Crystal & Symmetry & Case & Method & Remark & Calculated band gap [eV] \\
\hline
CdCu$_2$GeS$_3$Te & Cm & - & HSE06 & - & 1.23 \\
Ti2Pt2PbSi & R3m & on the lattice of Ti2Pt2GeSi & PBE0 & - & 2.00 \\
CuSr$_2$ & Fm$\bar{3}$m & - & HSE06 & - & 0.00 \\
In$_2$ZnLaAg & I$\bar{4}$m2 & - & HISS+SOC & - & 0.00 \\
Ir$_2$RuVO$_8$ & Immm & - & LDA & - & 0.00 \\
Hg$_3$S$_2$Te & R3m & - & HISS & - & 0.00 \\
BiCa$_4$Te$_2$I & I4/mmm & - & TPSSh & - & 1.60 \\
WPd4 & I4/m & - & HISS & - & 0.00 \\
spinel V$_2$MgO$_4$ & - & +1.6% uniaxial strain along [001], other dimensions held & MS-B86bl & not the ground state & 0.00 \\
AgSrSi$_3$ & I4mm & - & PBEsol+D3(BJ) & - & 0.00 \\
Zn3TeS2 & I212121 & - & LDA & - & 0.79 \\
SrMgAl4 & P6/mmm & on the lattice of SrMgGa4 & HSE06 & - & 0.00 \\